monoclinic ZrO2 [P2_1/c], vanadium atom occupying a Zr lattice site, charge +1 by r2SCAN (remark: such values missed their lab check, which had only other elements) -> initial-state shift in Zr 3d core-electron binding energy (ΔCEBE) from its perfect-crystal value, for a single atom 3.2 Å from the defect center 0.20 eV, initial-state shift in Zr 3d core-electron binding energy (ΔCEBE) from its perfect-crystal value, for a single atom 3.4 Å from the defect center 0.22 eV, initial-state Zr 3d core-level binding-energy shift relative to the perfect crystal (single atom 3.5 Å from the defect center, lower value of the 2 inequivalent sites at that distance) 0.07 eV, Zr 3d BE(defective) − BE(pristine), initial state only, single atom, higher-valued of 2 kinds of site at 3.5 Å from the defect centre 0.15 eV, mean initial-state Zr 3d binding energy shift of 2 atoms at 3.6 Å from the defect centre, relative to the pristine crystal 0.07 eV, initial-state shift in Zr 3d core-electron binding energy (ΔCEBE) from its perfect-crystal value, for a single atom 3.8 Å from the defect center 0.37 eV
normal spinel MgAl2O4, Cu atom occupying a Mg lattice site by G0W0 from r2SCAN + r2SCAN relaxation energies (remark: less sure for a partly filled d or f shell; the host's gap may be too narrow; not converged with the cell's size; not checked against measurements) -> (0/−1) defect level above the top of the valence band 5.46 eV
reaction HI(g) → I(g) + H(g) by ωB97M-V//ωB97X-D3(BJ) (remark: not checked against measurements) -> bond dissociation energy D_0 2.92 eV
HfO2 [Pca2_1], Ru atom occupying a Hf lattice site, with the pure elements as reservoirs by HSE06 (remark: a hybrid suits this metal reservoir poorly; not checked against measurements) -> formation energy E_f of the defect with charge -1 for a Fermi level at the top of the valence band 11.66 eV, formation energy E_f of the defect with charge -2 for a Fermi level at the top of the valence band 15.63 eV, formation energy E_f of the defect with charge -4 for a Fermi level at the top of the valence band 25.38 eV